Computed values

We ran r2SCAN with HSE06's shift on amorphous silicon lanthanum boron oxide (La/(Si+La+B) = 0.15, B/(Si+La+B) = 0.12) (remark: a learned potential made the glass) and found that its refractive index at 633 nm is 1.583.
When amorphous Ge48Sb9Si5Se38 is calculated with r2SCAN with HSE06's shift (remark: a learned potential made the glass), the refractive index at 1550 nm is 4.048.
When amorphous germanium silicon oxide (Ge0.53Si0.47O2) is calculated with r2SCAN+rVV10 (remark: a learned potential made the glass), the density is 3.078 g/cm³, the Young's modulus is 55.7 GPa, the mean coordination of the cations is 4.02, the mean bond length is 1.690 Å and the formation energy is -2.30 eV/atom.
When a-As–Sb–Se (7 at.% As, 38 at.% Sb and 55 at.% Se) is calculated with r2SCAN (remark: a learned potential made the glass), the static dielectric constant is 25.9.
When amorphous Zr₀.₆₆Hf₀.₂₈La₀.₀₆O₁.₅₀₇N₀.₃₀₉ is calculated with r2SCAN with HSE06's shift (remark: a learned potential made the glass), the computed Tauc gap is 3.72 eV and the refractive index at 633 nm is 2.296.
We ran r2SCAN on amorphous aluminum scandium silicon oxide (Sc/(Al+Sc+Si) = 0.3, Si/(Al+Sc+Si) = 0.2) (remark: a learned potential made the glass) and found that its formation energy is -3.245 eV/atom.
When a-SbTe (atomic ratio Sb:Te = 60:40) is calculated with r2SCAN+rVV10 (remark: a learned potential made the glass), the density is 6.004 g/cm³, the Young's modulus is 24.0 GPa and the formation energy is 0.0497 eV/atom.
We ran r2SCAN+rVV10 on amorphous indium hafnium oxide (Hf/(In+Hf) = 0.27) (remark: a learned potential made the glass) and found that its density is 7.637 g/cm³, its Young's modulus is 113 GPa, its mean coordination of the cations is 5.80, its mean bond length is 2.143 Å and its formation energy is -2.35 eV/atom.
We ran r2SCAN+rVV10 on a-SiMgON (33.5 at.% Si, 3.7 at.% Mg, 47.1 at.% O and 15.7 at.% N) (remark: a learned potential made the glass) and found that its density is 2.490 g/cm³, its Young's modulus is 103 GPa, its mean coordination of the cations is 4.01, its mean bond length is 1.702 Å and its formation energy is -2.40 eV/atom.
When amorphous silicon phosphorus boron oxide (P/(Si+P+B) = 0.3, B/(Si+P+B) = 0.14) is calculated with r2SCAN+rVV10 (remark: a learned potential made the glass), the density is 2.307 g/cm³, the Young's modulus is 54.1 GPa, the mean coordination of the cations is 3.91, the mean bond length is 1.575 Å and the formation energy is -2.66 eV/atom.
When a-SiBON (36.7 at.% Si, 3.2 at.% B, 24 at.% O and 36.1 at.% N) is calculated with r2SCAN+rVV10 (remark: a learned potential made the glass), the density is 2.737 g/cm³, the Young's modulus is 170 GPa, the mean coordination of the cations is 3.89, the mean bond length is 1.688 Å and the formation energy is -1.69 eV/atom.
When amorphous aluminum silicon yttrium oxide (Si/(Al+Si+Y) = 0.33, Y/(Al+Si+Y) = 0.29) is calculated with a learned potential, the density is 3.429 g/cm³, the number density is 76.50 atoms/nm³ and the mean coordination of the cations is 4.87.
When amorphous Al63B17Zr12Si8 oxynitride with 40% N is calculated with r2SCAN+rVV10 (remark: a learned potential made the glass), the density is 3.361 g/cm³, the Young's modulus is 151 GPa, the mean coordination of the cations is 4.30, the mean bond length is 1.845 Å and the formation energy is -2.34 eV/atom.
We ran a learned potential on a-Ge–Si–As–Te–Se (14 at.% Ge, 19 at.% Si, 27 at.% As, 32.8 at.% Te and 7.2 at.% Se) and found that its density is 4.519 g/cm³, its number density is 32.68 atoms/nm³ and its mean coordination is 2.952.
We ran r2SCAN on amorphous Co–Fe–B alloy (51 at.% Co, 28 at.% Fe and 21 at.% B) (remark: a learned potential made the glass) and found that its density is 7.956 g/cm³, its mean coordination is 12.2, its mean bond length is 2.431 Å and its formation energy is 0.00558 eV/atom.
We ran r2SCAN+rVV10 on amorphous lanthanum zirconium magnesium hafnium oxide (Zr/(La+Zr+Mg+Hf) = 0.29, Mg/(La+Zr+Mg+Hf) = 0.21, Hf/(La+Zr+Mg+Hf) = 0.18) (remark: a learned potential made the glass) and found that its density is 6.141 g/cm³, its Young's modulus is 115 GPa, its mean coordination of the cations is 6.21, its mean bond length is 2.243 Å and its formation energy is -3.58 eV/atom.
When amorphous indium hafnium silicon oxide (Hf/(In+Hf+Si) = 0.25, Si/(In+Hf+Si) = 0.09) is calculated with r2SCAN with HSE06's shift (remark: a learned potential made the glass), the refractive index at 633 nm is 2.027.
When amorphous Ge37As26Ga6S31 is calculated with r2SCAN with HSE06's shift (remark: a learned potential made the glass), the refractive index at 1550 nm is 3.794.
We ran r2SCAN with HSE06's shift on amorphous silicon aluminum yttrium oxide (Al/(Si+Al+Y) = 0.37, Y/(Si+Al+Y) = 0.05) (remark: a learned potential made the glass) and found that its computed Tauc gap is 6.63 eV and its refractive index at 633 nm is 1.529.
When amorphous Fe–Co–Hf–Ni alloy (55 at.% Fe, 23 at.% Co, 11 at.% Hf and 11 at.% Ni) is calculated with r2SCAN (remark: a learned potential made the glass), the density is 9.262 g/cm³, the mean coordination is 12.6, the mean bond length is 2.620 Å and the formation energy is 0.00549 eV/atom.
When a-SiBaON (26.6 at.% Si, 14.3 at.% Ba, 41.9 at.% O and 17.1 at.% N) is calculated with r2SCAN (remark: a learned potential made the glass), the static dielectric constant is 10.3.
When a-HfSrON (26.4 at.% Hf, 16.2 at.% Sr, 34.5 at.% O and 23 at.% N) is calculated with r2SCAN (remark: a learned potential made the glass), the static dielectric constant is 18.4.
We ran r2SCAN+rVV10 on amorphous lanthanum titanium aluminum hafnium oxide (Ti/(La+Ti+Al+Hf) = 0.28, Al/(La+Ti+Al+Hf) = 0.08, Hf/(La+Ti+Al+Hf) = 0.05) (remark: a learned potential made the glass) and found that its density is 5.704 g/cm³, its Young's modulus is 90.8 GPa, its mean coordination of the cations is 6.33, its mean bond length is 2.306 Å and its formation energy is -3.62 eV/atom.
We ran r2SCAN+rVV10 on a-IGZO (Zn:Ga:In = 62:26:12) (remark: a learned potential made the glass) and found that its density is 5.651 g/cm³, its Young's modulus is 94.5 GPa, its mean coordination of the cations is 4.44, its mean bond length is 1.987 Å and its formation energy is -1.71 eV/atom.
When amorphous germanium titanium oxide (Ge0.51Ti0.49O2) is calculated with r2SCAN+rVV10 (remark: a learned potential made the glass), the density is 3.841 g/cm³, the Young's modulus is 71.9 GPa, the mean coordination of the cations is 4.74, the mean bond length is 1.839 Å and the formation energy is -2.47 eV/atom.
We ran r2SCAN+rVV10 on amorphous Si66Al22Y12 oxynitride with 54% N (remark: a learned potential made the glass) and found that its density is 3.317 g/cm³, its Young's modulus is 177 GPa, its mean coordination of the cations is 4.39, its mean bond length is 1.860 Å and its formation energy is -2.06 eV/atom.
We ran r2SCAN on a-Hf-Ge-Te-O (cation ratio Hf:Ge:Te = 90:5:5) (remark: a learned potential made the glass) and found that its static dielectric constant is 18.6.
We ran r2SCAN with HSE06's shift on amorphous silicon aluminum titanium oxide (Al/(Si+Al+Ti) = 0.36, Ti/(Si+Al+Ti) = 0.14) (remark: a learned potential made the glass) and found that its computed Tauc gap is 4.64 eV and its refractive index at 633 nm is 1.648.
We ran r2SCAN with HSE06's shift on a-YAlON (32.3 at.% Y, 8.6 at.% Al, 55 at.% O and 4.1 at.% N) (remark: a learned potential made the glass) and found that its computed Tauc gap is 4.22 eV and its refractive index at 633 nm is 1.986.
We ran r2SCAN+rVV10 on a-LaSiON (26.1 at.% La, 16 at.% Si, 31.3 at.% O and 26.6 at.% N) (remark: a learned potential made the glass) and found that its density is 5.392 g/cm³, its Young's modulus is 88.1 GPa, its mean coordination of the cations is 5.68, its mean bond length is 2.326 Å and its formation energy is -2.54 eV/atom.
When a-ITO (In:Sn = 52:48) is calculated with r2SCAN+rVV10 (remark: a learned potential made the glass), the density is 6.740 g/cm³, the Young's modulus is 118 GPa, the mean coordination of the cations is 5.74, the mean bond length is 2.112 Å and the formation energy is -1.77 eV/atom.
When amorphous Y80Si20 oxynitride with 12% N is calculated with r2SCAN with HSE06's shift (remark: a learned potential made the glass), the computed Tauc gap is 4.22 eV and the refractive index at 633 nm is 1.988.